Simulation summary

Within the study of a defect (r²SCAN+rVV10, against HSE06's band edges), S on Cl's site in Ag2PdCl4 (space group Pbca) is found to have a defect formation energy at mid-gap under the most favorable growth conditions of 1.55 eV.

Within the study of a defect (r²SCAN+rVV10, against HSE06's band edges), O on N's site in ZnIn2GeN4 (space group I-4) is found to have a defect formation energy at mid-gap under the most favorable growth conditions of -0.49 eV.